Calculations on a neutral aluminum vacancy (V_Al) in rhombohedral Sc4Ag2ZnAl [No. 166] (periodic cell with 32 atoms) with r2SCAN meta-GGA yield a density of electronic states g(E) within roughly 0.4 eV on either side of the Fermi level of 0.842 states/eV per atom.
With GGA-PBEsol, we obtain for LaRhGa4Si2 [P4/mmm] a density of electronic states g(E) within roughly 0.4 eV on either side of the Fermi level of 0.362 states/eV per atom, an arithmetic mean of the Voigt and Reuss shear moduli of 37.78 GPa, an E_VRH of 100.9 GPa, an elastic constant C11 of 145.5 GPa, an elastic constant C12 of 79.04 GPa and an elastic constant C13 of 80.46 GPa.
With GGA-PBEsol, we obtain for La3Ni2Au2 [P-1] a density of electronic states g(E) within roughly 0.4 eV on either side of the Fermi level of 0.749 states/eV per atom.
Calculations on tetragonal TiNbCo4Al2 [No. 115] with DFT-LDA yield a density of electronic states g(E) within roughly 0.4 eV on either side of the Fermi level of 0.858 states/eV per atom.
Calculations on AlB2 [P6/mmm] with r2SCAN+SOC yield a density of electronic states g(E) within roughly 0.4 eV on either side of the Fermi level of 0.121 states/eV per atom.
Calculations on In substituting for Si (site 3 of 3) in Mg9Si5 [P63/m] (1 in 10) with r2SCAN meta-GGA yield a density of electronic states g(E) within roughly 0.4 eV on either side of the Fermi level of 0.151 states/eV per atom.
Calculations on tetragonal Ir8Pt [No. 139] with HSE06 hybrid DFT yield a density of electronic states g(E) within roughly 0.4 eV on either side of the Fermi level of 0.769 states/eV per atom.
With HSE06 hybrid DFT, we obtain for rhombohedral Sc3ZrCo8 [No. 160] a density of electronic states g(E) within roughly 0.4 eV on either side of the Fermi level of 0.731 states/eV per atom.
With BEEF-vdW, we obtain for a neutral copper vacancy (V_Cu) (site 2 of 3) in orthorhombic Pt6AuCu5 [No. 71] (periodic cell with 36 atoms) a density of electronic states g(E) within roughly 0.4 eV on either side of the Fermi level of 1.033 states/eV per atom.
Calculations on an arsenic atom occupying a phosphorus lattice site (As_P) in orthorhombic HfFeP [No. 62] (substituted fraction x = 1/8) with HSE06 hybrid DFT yield a density of electronic states g(E) within roughly 0.4 eV on either side of the Fermi level of 0.316 states/eV per atom.
With r2SCAN meta-GGA, we obtain for a neutral scandium-on-zinc antisite (Sc_Zn) in orthorhombic ScPtZn [No. 63] (periodic cell with 36 atoms) a density of electronic states g(E) within roughly 0.4 eV on either side of the Fermi level of 0.472 states/eV per atom.
With r2SCAN+D3(BJ)-ATM, we obtain for monoclinic Ta5W5Mo2 [No. 12] a density of electronic states g(E) within roughly 0.4 eV on either side of the Fermi level of 0.560 states/eV per atom.
Calculations on monoclinic NbMoGe4 [No. 12] with HSE06 hybrid DFT yield a density of electronic states g(E) within roughly 0.4 eV on either side of the Fermi level of 0.258 states/eV per atom.
With SCAN+rVV10, we obtain for a ruthenium atom occupying a cobalt lattice site (Ru_Co) in full-Heusler Co2FeAl (25% Ru doping) a density of electronic states g(E) within roughly 0.4 eV on either side of the Fermi level of 0.480 states/eV per atom, a spin polarization near the Fermi level of -0.16 %, a net spin magnetisation per cell of 9.171 μB and a largest local spin magnetic moment μ_spin of 2.932 μB.
Calculations on a neutral hafnium-on-aluminum antisite (Hf_Al) in trigonal HfCoAl [No. 157] (periodic cell with 27 atoms) with HSE06 hybrid DFT yield a density of electronic states g(E) within roughly 0.4 eV on either side of the Fermi level of 0.472 states/eV per atom.
With TM, we obtain for tetragonal ScNi5Al4 [No. 123] a density of electronic states g(E) within roughly 0.4 eV on either side of the Fermi level of 0.503 states/eV per atom.